| Compound | Case | Theory | Remark | Result |
|---|---|---|---|---|
| bare W(110) surface | reaction Y(MeCp)3 → C18H20Y* + H* (by C-H scission; Y(MeCp)3 = tris(methylcyclopentadienyl)yttrium) at a full inhibitor layer of (dimethylamino)trimethylsilane (bound by SiMe3(NMe2) → SiC5H14N* + ½ H2; 2.0 per nm²), slab cell with a surface area of 1.48 nm² | optB88-vdW//r2SCAN+rVV10 | not checked against measurements; the inhibitors move aside, over an unknown barrier | transition-state energy (relative to the separated reactants) 0.41 eV; activation barrier (from the adsorbed state) 1.40 eV; shift of the transition-state energy by the inhibitor (inhibited less uninhibited surface, each at its best site) 3.38 eV; reaction energy (from the separated reactants to the adsorbed products) -0.38 eV |
| a-InGaZnO4 (6.9 OH/nm²) | tetrakis(ethylmethylamido)hafnium adsorbed, slab cell with a surface area of 2.33 nm² | r2SCAN+rVV10 | not checked against measurements; includes a rearrangement of the surface; one patch of a glass that a learned potential made; the adsorbed molecule has a nearly broken bond; the slab has a lower form | molecular adsorption energy (negative if bound) -2.62 eV |
| a-Al2O3 (7.2 OH/nm²) | trimethylindium adsorbed on a full inhibitor layer of aniline (bound by aniline + OH* → C6H6N* + H2O; 4.5 per nm²), slab cell with a surface area of 1.11 nm² | transition-state theory on ωB97M-V//r2SCAN+rVV10 | not checked against measurements; one patch of a glass that a learned potential made; the slab has a lower form; with estimated vibrations | Arrhenius activation energy of molecular desorption (250 °C) 0.43 eV; log10 of the rate constant of molecular desorption in s⁻¹ (150 °C) 11.2; log10 of the rate constant of molecular desorption in s⁻¹ (250 °C) 12.2; log10 of the rate constant of molecular desorption in s⁻¹ (350 °C) 12.8 |
| bare Cu(111) | reaction [C3H7O]* + Hf(NMe2)4 → NMe2* + [C3H7O]Hf(NMe2)3 (Hf(NMe2)4 = tetrakis(dimethylamido)hafnium) at a full inhibitor layer of isopropanol (bound by iPrOH → C3H7O* + ½ H2; 3.4 per nm²), less one molecule per cell,, 1.48 nm² cell, gas at 10 Pa | transition-state theory on r2SCAN+rVV10 | not checked against measurements; with estimated vibrations | Arrhenius activation energy of desorption of the gaseous product (250 °C) 1.02 eV; log10 of the prefactor of desorption of the gaseous product in s⁻¹ (250 °C) 21.5; log10 of the rate constant of desorption of the gaseous product in s⁻¹ (250 °C) 11.7 |